Simulation summary

r2SCAN meta-GGA run on type-I clathrate Si in Pm-3n, (211) surface, ending in half a plane of Si over Si, Si, 3 Si and 2 Si, from the bulk band edges finished: ionization potential = 5.5 eV [lab value: Si (phase not stated): ionisation energy 5.15 eV (single crystal, cleaved surface, high-resistivity range, photoelectric threshold)]
r2SCAN with HSE06 band edges run on α-quartz-type gallium orthoarsenate, arsenic self-interstitial, growth conditions giving the lowest defect formation energy (remark: further charges may be stable) finished: formation energy with Fermi level in mid gap = 3.28 eV